{"formula": "amorphous In-Ga mixed oxide with a molar In-to-Ga ratio of 1:1", "case": "O atom (neighbours Ga at 1.82 Å (which has 4 O), In at 2.11 Å (6 O), In at 2.14 Å (5 O); 3.94 Å from the defect) at interstitial H (charge -1; as H on metal; nearest metals In at 1.8 Å, Ga at 2.3 Å, Ga at 2.9 Å, In at 3.0 Å and Ga at 3.2 Å)", "xc": "LAK ΔSCF on r2SCAN geometries", "remark": "not checked against measurements; a learned potential made the glass; usually not the lowest form at this charge; without the cell's charged background, about 0.2 eV higher per unit of positive charge", "O 1s core-level binding energy shift relative to the O average in the defect-free film [eV]": -0.30}
{"formula": "amorphous InGaZnO4", "case": "O atom (of a hydroxyl; neighbours Zn at 2.07 Å (which has 5 O), Zn at 2.09 Å (5 O), In at 2.26 Å (7 O); H at 0.988 Å; 0.99 Å from the defect) at interstitial H (charge +1; as a hydroxyl; nearest metals Zn at 2.2 Å, Zn at 2.4 Å, Zn at 2.7 Å, In at 2.7 Å and In at 2.9 Å)", "xc": "HSE06 ΔSCF on r2SCAN geometries", "remark": "a learned potential made the glass; without the cell's charged background, about 0.2 eV higher per unit of positive charge", "O 1s core-level binding energy shift relative to the O average in the defect-free film [eV]": 0.73}
{"formula": "m-HfO2(001)/a-SiO2 heterostructure", "case": "O atom (bonded to 1 Si at 1.66 Å and 1 Hf at 1.98 Å with an angle of 104°; 2.1 Å from the defect's centre; 0.7 Å into the amorphous SiO2 from the interface) at interstitial H (charge -1; 2.3 Å into the amorphous SiO2 from the interface) in a stack", "xc": "HSE06 ΔSCF", "remark": "atoms' shifts narrowly missed their lab check; one small model of the interface; includes a wider rearrangement of the stack; atoms move off their sites", "O 1s binding energy shift with respect to the same atom without the defect [eV]": -2.89}
{"formula": "amorphous HfO2 film on amorphous InGa3Zn2O8", "case": "O atom (bonded to 2 Ga at 1.86 to 1.98 Å and 1 In at 2.22 Å; 2.5 Å from the defect's centre; 2.4 Å into the amorphous InGa3Zn2O8 from the interface) at an O vacancy (charge +2; 2.5 Å into the amorphous InGa3Zn2O8 from the interface) in a stack", "xc": "PBEsol ΔSCF on HSE06 geometries", "remark": "atoms' shifts narrowly missed their lab check; one small model of the interface; includes a wider rearrangement of the stack", "O 1s binding energy shift with respect to the same atom without the defect [eV]": 0.48, "initial-state term of ΔE_B(O 1s) relative to the same atom in the defect-free model [eV]": 0.57, "final-state (screening) contribution to the O 1s binding energy shift relative to the same atom in the defect-free structure [eV]": -0.09}
{"formula": "In-Ga-Zn oxide (amorphous, 2:2:1 metal atomic ratio)", "case": "O atom (of a hydroxyl; neighbours In at 2.16 Å (which has 5 O), In at 2.24 Å (6 O), In at 2.30 Å (6 O); H at 1.020 Å; 1.02 Å from the defect) at interstitial H (charge +1; as a hydroxyl; nearest metals In at 2.3 Å, In at 2.6 Å, In at 2.7 Å, In at 2.7 Å and Ga at 3.0 Å)", "xc": "LAK ΔSCF on r2SCAN geometries", "remark": "a learned potential made the glass; includes a lasting rearrangement of the glass; without the cell's charged background, about 0.2 eV higher per unit of positive charge", "O 1s core-level binding energy shift relative to the O average in the defect-free film [eV]": 1.38}
{"formula": "HfO2/SiO2 on a (001)-oriented silicon substrate", "case": "O atom (bonded to 1 Si at 1.61 Å and 1 Hf at 1.89 Å with an angle of 133°; 1.8 Å into the amorphous HfO2 from the SiO2/HfO2 interface nearest the channel's lower face) in a stack", "xc": "HSE06 ΔSCF", "remark": "atoms' shifts narrowly missed their lab check; one small model of the interface; includes this model's interface dipole", "O 1s XPS chemical shift referenced to the mean line in the interior of the amorphous SiO2 above the channel [eV]": -0.70}
{"formula": "amorphous In-Zn mixed oxide with a molar In-to-Zn ratio of 1:1", "case": "O atom (of a hydroxyl; neighbours In at 2.12 Å (which has 5 O), In at 2.16 Å (5 O), Zn at 2.46 Å (5 O); H at 1.040 Å; 1.04 Å from the defect) at interstitial H (charge +1; as a hydroxyl; nearest metals Zn at 2.4 Å, In at 2.5 Å, Zn at 2.6 Å, In at 2.7 Å and Zn at 2.7 Å)", "xc": "r2SCAN ΔSCF", "remark": "a learned potential made the glass; includes a lasting rearrangement of the glass; without the cell's charged background, about 0.2 eV higher per unit of positive charge", "O 1s core-level binding energy shift relative to the O average in the defect-free film [eV]": 0.69}
{"formula": "amorphous Ga-Zn mixed oxide with a molar Ga-to-Zn ratio of 5:1", "case": "O atom (neighbours Ga at 1.77 Å (which has 4 O), Ga at 1.79 Å (4 O)), melt-quench model no. 2, without defects", "xc": "LAK ΔSCF on r2SCAN geometries", "remark": "not checked against measurements; a learned potential made the glass", "O 1s core-level binding energy shift relative to the O average in the defect-free film [eV]": -0.88}
{"formula": "low-cristobalite SiO2 (101) facet terminated by single silanols at 4.9/nm²", "case": "O atom (in C2H6AlO3; bonded to O and C; accepting an H bond from O) of the adsorbed product of the step O-AlMe2* + O3 → O-AlMe(CH2-OOOH)* (earlier: AlMe3 monomer binds at O-H and loses Me as CH4), adsorbate coverage of 0.61 per nm²", "xc": "HSE06 ΔSCF on r2SCAN+rVV10 geometries", "remark": "not checked against measurements; the product may have lower forms", "O 1s core-level shift with respect to O bound to another O in gaseous O3 [eV]": -2.49}
{"formula": "chlorine-passivated Si(100)-2×1 surface with a single Cl on every dimer atom", "case": "O atom (bonded to Ru; one of 2 alike) of intact adsorbed RuO4, adsorbate coverage of 0.85 per nm²", "xc": "HSE06 ΔSCF on r2SCAN+rVV10 geometries", "remark": "not checked against measurements; at best metastable, as a reacted form is lower; a bond of the surface opens; less sure, as electrons probably drifted into a level that the hole pulls down", "O 1s binding energy minus that of O bonded to Ru in gaseous RuO4 [eV]": -2.74}
{"formula": "monoclinic HfO2", "case": "Rh_Hf, charge -1, atom: O with 3 Hf at 2.14 to 2.26 Å and 1 Rh at 2.23 Å, 2.2 Å from the defect", "xc": "r2SCAN ΔSCF", "remark": "such values missed their lab check", "O 1s binding energy shift with respect to the corresponding site in the pristine bulk [eV]": -0.64, "O 1s XPS chemical shift vs. the mean of all oxygen sites in the defect-free crystal [eV]": -0.40, "O 1s BE shift due to initial-state effects, relative to the same lattice site in the pristine bulk [eV]": -0.35, "final-state contribution to the O 1s core-level shift relative to the same site in the perfect crystal [eV]": -0.29}
{"formula": "A-La2O3", "case": "N_O–H_i pair, charge 0, on the O site with 6 La at 2.73 Å, atom: O with 4 La at 2.33 to 2.44 Å, 4.8 Å from the defect", "xc": "PBEsol ΔSCF on r2SCAN geometries", "remark": "such values missed their lab check", "O 1s binding energy shift with respect to the corresponding site in the pristine bulk [eV]": 0.08, "O 1s XPS chemical shift vs. the mean of all oxygen sites in the defect-free crystal [eV]": 0.21}
{"formula": "cubic In2O3", "case": "Va_In–H_i pair, charge -2, on the In site with 6 O at 2.13 to 2.23 Å, atom: O with 1 H at 0.99 Å and 3 In at 2.21 to 2.32 Å, 1.0 Å from the defect", "xc": "r2SCAN ΔSCF", "remark": "such values missed their lab check", "O 1s binding energy shift with respect to the pristine bulk [eV]": 0.78, "initial-state contribution to the O 1s core-level shift relative to the perfect crystal [eV]": 0.06, "core-hole screening component of the oxygen 1s XPS chemical shift vs. the defect-free crystal [eV]": 0.72}
{"formula": "rutile GeO2", "case": "W_Ge, charge +2, atom: O with 1 W at 1.90 Å and 2 Ge at 1.95 to 1.98 Å, 1.9 Å from the defect", "xc": "r2SCAN ΔSCF", "remark": "such values missed their lab check", "O 1s binding energy shift with respect to the pristine bulk [eV]": 1.05, "initial-state contribution to the O 1s core-level shift relative to the perfect crystal [eV]": 1.50, "core-hole screening component of the oxygen 1s XPS chemical shift vs. the defect-free crystal [eV]": -0.45}
{"formula": "In-Ga-Zn oxide (amorphous, 5:1:3 metal atomic ratio)", "case": "O atom (neighbours Ga at 1.85 Å (which has 4 O), In at 2.06 Å (4 O), In at 2.14 Å (5 O); 2.52 Å from the defect) at an O vacancy (charge 0; the missing O was bonded to 4 In; nearest metals In at 1.8 Å, In at 2.2 Å, In at 2.3 Å, In at 2.5 Å and In at 3.7 Å)", "xc": "HSE06 ΔSCF on r2SCAN geometries", "remark": "not checked against measurements; a learned potential made the glass", "O 1s core-level binding energy shift relative to the O average in the defect-free film [eV]": 0.18}
{"formula": "wurtzite OZn", "case": "S_O, charge 0, atom: O with 4 Zn at 1.98 Å, 5.2 Å from the defect", "xc": "HSE06 ΔSCF on r2SCAN geometries", "remark": "such values missed their lab check", "O 1s binding energy shift with respect to the pristine bulk [eV]": 0.02}
{"formula": "SiO2 on Si0.5Ge0.5(001) strained to Si", "case": "O atom (bonded to 2 Si at 1.62 to 1.65 Å with an angle of 134°; 3.0 Å from the defect's centre; 1.4 Å into the amorphous SiO2 from the interface) at a Si dangling bond (backed by two Si and one Ge, a centre of the Pb family) with B in place of the Si (charge 0; 1.2 Å into the Si0.5Ge0.5 from the interface) in a stack", "xc": "r2SCAN ΔSCF on HSE06 geometries", "remark": "atoms' shifts narrowly missed their lab check; one small model of the interface; the alloy is an ordered stand-in", "oxygen 1s binding energy minus its average over the interior of the amorphous SiO2 lacking the defect [eV]": -0.89}
{"formula": "amorphous HfO2 between TiN(001) electrodes", "case": "added O atom (bonded to 4 Ti at 1.89 to 1.90 Å; 3.2 Å into the electrode from the electrode's outer plane) at interstitial O (3.2 Å into the electrode from the electrode's outer plane) in a stack", "xc": "LAK ΔSCF on r2SCAN geometries", "remark": "atoms' shifts narrowly missed their lab check; one small model of the interface; the stack has a lower, rebuilt form; the shift's zero is unsure by a few tenths of an eV; includes this model's interface dipole", "O 1s CLS vs. the mean BE 3–5.5 Å from the metal in defect-free a-HfO2 [eV]": -1.12}
{"formula": "amorphous In-Ga-Zn oxide (In:Ga:Zn = 1:1:2)", "case": "O atom (of a hydroxyl; neighbours Zn at 1.95 Å (which has 4 O), Ga at 2.04 Å (5 O), In at 2.62 Å (4 O); H at 0.981 Å; 0.98 Å from the defect) at interstitial H (charge -1; as a hydroxyl; nearest metals Zn at 2.4 Å, Ga at 2.6 Å, Ga at 2.7 Å, Zn at 3.0 Å and Ga at 3.0 Å)", "xc": "r2SCAN ΔSCF", "remark": "a learned potential made the glass; metals trap two of the electrons, and in HSE06 such forms are almost never as stable as charge +1; without the cell's charged background, about 0.2 eV higher per unit of positive charge", "O 1s core-level binding energy shift relative to the O average in the defect-free film [eV]": 1.16}
{"formula": "amorphous In-Ga-Zn oxide (In:Ga:Zn = 3:1:2)", "case": "O atom (neighbours Zn at 1.90 Å (which has 4 O), In at 2.11 Å (4 O), In at 2.17 Å (6 O), In at 2.29 Å (5 O); 2.57 Å from the defect) at an O vacancy holding two H (charge 0; as two H on metals; the missing O was bonded to 2 In and 1 Ga; nearest metals Ga at 1.8 Å, In at 2.1 Å, In at 2.4 Å, Ga at 3.4 Å and Zn at 3.5 Å)", "xc": "HSE06 ΔSCF on r2SCAN geometries", "remark": "not checked against measurements; a learned potential made the glass", "O 1s core-level binding energy shift relative to the O average in the defect-free film [eV]": -0.25}
{"formula": "amorphous In-Ga-Zn oxide (In:Ga:Zn = 10:1:1)", "case": "O atom (neighbours Ga at 1.87 Å (which has 4 O), In at 2.11 Å (5 O), In at 2.22 Å (5 O)), defect-free, quenched sample 1", "xc": "r2SCAN ΔSCF", "remark": "not checked against measurements; a learned potential made the glass", "O 1s core-level binding energy shift relative to the O average in the defect-free film [eV]": 0.56}
{"formula": "In-Ga-Zn oxide (amorphous, 2:1:1 metal atomic ratio)", "case": "O atom (neighbours Ga at 1.87 Å (which has 4 O), Ga at 1.92 Å (4 O), In at 2.15 Å (6 O)), melt-quench model no. 7, without defects", "xc": "LAK ΔSCF on r2SCAN geometries", "remark": "not checked against measurements; a learned potential made the glass", "O 1s core-level binding energy shift relative to the O average in the defect-free film [eV]": 0.40}
{"formula": "HfO2/Si(001)", "case": "O atom (bonded to 3 Hf at 2.04 to 2.12 Å; 2.7 Å from the defect's centre; 5.1 Å into the amorphous HfO2 from the interface) at an O vacancy (charge +2; 4.2 Å into the amorphous HfO2 from the interface) in a stack", "xc": "r2SCAN ΔSCF on HSE06 geometries", "remark": "atoms' shifts narrowly missed their lab check; one small model of the interface; includes a wider rearrangement of the stack; atoms move off their sites; the defect has rebonded away from its first site; not converged with the cell's size", "oxygen 1s binding energy minus its average over the interior of the amorphous HfO2 lacking the defect [eV]": 0.73}
{"formula": "amorphous In-Ga mixed oxide with a molar In-to-Ga ratio of 1:5", "case": "O atom (neighbours Ga at 1.87 Å (which has 5 O), Ga at 1.88 Å (4 O), Ga at 1.96 Å (4 O); 2.87 Å from the defect) at an O vacancy (charge +2; the missing O was bonded to 2 In and 2 Ga; nearest metals Ga at 2.0 Å, In at 2.4 Å, In at 3.0 Å, Ga at 3.1 Å and In at 3.3 Å)", "xc": "LAK ΔSCF on r2SCAN geometries", "remark": "not checked against measurements; a learned potential made the glass; includes a lasting rearrangement of the glass; without the cell's charged background, about 0.2 eV higher per unit of positive charge", "O 1s core-level binding energy shift relative to the O average in the defect-free film [eV]": 0.32}